compound, symmetry, system, functional, result
anhydrite III (calcium sulphate), "P6_222, #180", -, DFT-HSE06, computed electronic band gap 7.7 eV
monoclinic Ti11Ge4N18, "C2/m, #12", -, DFT-r2SCAN, theoretical density 5.01 g/cc; energy above the lowest-energy combination of other phases 90 meV per atom; E_coh per atom 5.93 eV atom⁻¹; DOS at the Fermi level 0.18 per eV per atom
Zn2Be4SeS5, P1, -, DFT-HSE06, computed smallest valence-to-conduction band separation at the same k-point 4.08 eV
LiBiTeSe, R3m, -, r2SCAN+rVV10, heat of formation -0.7 eV atom⁻¹
rhombohedral Rb15GaBF4Br15, "R3m, #160", -, "derived from HSE06, and from the study of self-trapping (r2SCAN+rVV10, with the carrier's self-interaction removed), with any spin-orbit correction", computed E_g (incl. any SOC shift) − STH level depth 1.80 eV
IrSbI, P-3m1, (0001) surface, r2SCAN+rVV10, E_surf 0.1 J m⁻²
(40-1)-oriented monoclinic Cr2Th2C3 surface, "C2/m, #12", NM calculation, DFT-PBEsol, electron work function 3.3 eV
triclinic MgLuLa2Si2O9F, "P1, #1", -, DFT-HSE06, computed electronic band gap 6.5 eV